First-principles data

Crystal & Functional & Remark & Static dielectric constant \\
\hline
Hf–Zr–O–N glass (34.7 at.% Hf, 3.4 at.% Zr, 32.8 at.% O and 29.1 at.% N) & DFT (r2SCAN) & a learned potential made the glass & 24.098 \\
Zr15.4Y9.8Hf5.2Si4.5O65 glass & DFT (r2SCAN) & a learned potential made the glass & 17.648 \\
Si24.9B5.8Ba2.9Ca2.5O63.9 glass & DFT (r2SCAN) & a learned potential made the glass & 4.939 \\
Al–Si–O–N glass (32.1 at.% Al, 10.1 at.% Si, 36.4 at.% O and 21.4 at.% N) & DFT (r2SCAN) & a learned potential made the glass & 8.541 \\
La35.3Hf3.9O60.8 glass & DFT (r2SCAN) & a learned potential made the glass & 26.989 \\
GeTeSe glass (atomic ratio Ge:Te:Se = 22:23:55) & r2SCAN+rVV10 & a learned potential made the glass & 14.3 \\
B23.7Mg12.9Si5O58.4 glass & DFT (r2SCAN) & a learned potential made the glass & 5.635 \\
Al19.3Ti9.6Zr4.8Bi3.3O62.9 glass & DFT (r2SCAN) & a learned potential made the glass & 16.638 \\
Si14.1Al11.9Y11.2O62.8 glass & DFT (r2SCAN) & a learned potential made the glass & 10.466 \\
Al23.6Si9.5K8.3O58.6 glass & DFT (r2SCAN) & a learned potential made the glass & 6.677 \\
Sn26.1Ga5.9In2.8O65.2 glass & DFT (r2SCAN) & a learned potential made the glass & 13.171 \\
Ge18Ti13.3Hf2O66.7 glass & DFT (r2SCAN) & a learned potential made the glass & 11.526 \\
amorphous Sb43Ge11Se25Te21 & DFT (r2SCAN) & a learned potential made the glass & 34.042 \\
Ti6Si3Te24.3O66.7 glass & DFT (r2SCAN) & a learned potential made the glass & 22.618 \\
amorphous Si48Ba29Nb23 oxide & DFT (r2SCAN) & a learned potential made the glass & 9.855 \\
amorphous Ta53Si25Hf22 oxide & DFT (r2SCAN) & a learned potential made the glass & 13.261 \\
SnGeS glass (atomic ratio Sn:Ge:S = 12:35:53) & DFT (r2SCAN) & a learned potential made the glass & 18.744 \\
amorphous Sn76Mg18Ga6 oxide & DFT (r2SCAN) & a learned potential made the glass & 13.111 \\
GaGeSe glass (atomic ratio Ga:Ge:Se = 21:34:45) & DFT (r2SCAN) & a learned potential made the glass & 17.384 \\
Ta16.7Zr12.1La2.2O69.1 glass & DFT (r2SCAN) & a learned potential made the glass & 20.771 \\
Hf20.7La10.5Si3.9O64.9 glass & DFT (r2SCAN) & a learned potential made the glass & 17.920 \\
amorphous Zr78Ta22 oxide & DFT (r2SCAN) & a learned potential made the glass & 23.818 \\
Si–B–O–N glass (37 at.% Si, 3.7 at.% B, 19 at.% O and 40.3 at.% N) & DFT (r2SCAN) & a learned potential made the glass & 7.140 \\
amorphous Si60B40 oxynitride with 59% N & DFT (r2SCAN) & a learned potential made the glass & 5.732 \\
In21.9Sn9.8Zn5.5Ga2O60.9 glass & DFT (r2SCAN) & a learned potential made the glass & 15.653 \\
Y17.7Hf12Sc7.9O62.4 glass & DFT (r2SCAN) & a learned potential made the glass & 18.735 \\
Sn19.4Zn8.1Si5.5In3.7O63.4 glass & DFT (r2SCAN) & a learned potential made the glass & 12.522 \\
Si23.9Mg5.2Zn5.2Al3O62.7 glass & DFT (r2SCAN) & a learned potential made the glass & 5.727 \\
Al29.6B10.4O60 glass & DFT (r2SCAN) & a learned potential made the glass & 7.067 \\
Si17.5Al10.6La8.4O63.5 glass & DFT (r2SCAN) & a learned potential made the glass & 9.165 \\
Si24.8Zn8.6Ca4.1O62.4 glass & DFT (r2SCAN) & a learned potential made the glass & 6.272 \\
Si18.5B12.7La5.1O63.7 glass & DFT (r2SCAN) & a learned potential made the glass & 6.250 \\